Simulation summary

With DFT (r2SCAN), we obtain for orthorhombic SrSiO₃ [Pna2₁, No. 33] a bandgap (r2SCAN, SOC not included) of 4.97 eV.

With DFT (r2SCAN), we obtain for triclinic C₇H₈CuIN₂O₂ [P1̄, No. 2] a bandgap (r2SCAN, SOC not included) of 1.38 eV.

With DFT (r2SCAN), we obtain for hexagonal AlTe [P6₃/mmc, No. 194] a bandgap (r2SCAN, SOC not included) of 1.13 eV.

Calculations on monoclinic Bi₂Se₃O₁₀ [C2/c, No. 15] with DFT (r2SCAN) yield a bandgap (r2SCAN, SOC not included) of 4.06 eV.

Calculations on CaSn5Se6 [C2/m] with DFT (r2SCAN) yield a bandgap (r2SCAN, SOC not included) of 0.27 eV.

As measured, Sc2Se3 (Fddd) has a band gap of 2.13 eV. With DFT (r2SCAN), we obtain for orthorhombic Sc₂Se₃ [Immm, No. 71] a bandgap (r2SCAN, SOC not included) of 0.99 eV.

With DFT (r2SCAN), we obtain for monoclinic TlK₃Cs₂Cl₆ [C2/m, No. 12] a bandgap (r2SCAN, SOC not included) of 4.64 eV.

Calculations on triclinic C₁₄H₁₇N₃ [P1̄, No. 2] with DFT (r2SCAN) yield a bandgap (r2SCAN, SOC not included) of 2.85 eV.

With DFT (r2SCAN), we obtain for monoclinic NpSc₂AuO₈ [C2/m, No. 12] a bandgap (r2SCAN, SOC not included) of 0.75 eV.

With DFT (r2SCAN), we obtain for NaSr2SbO [P4/mmm] a bandgap (r2SCAN, SOC not included) of 0.77 eV.

With DFT (r2SCAN), we obtain for CsSeCN [Pnma] a bandgap (r2SCAN, SOC not included) of 4.25 eV.

Calculations on orthorhombic HgTl₂Cl₄ [Pbam, No. 55] with DFT (r2SCAN) yield a bandgap (r2SCAN, SOC not included) of 2.69 eV.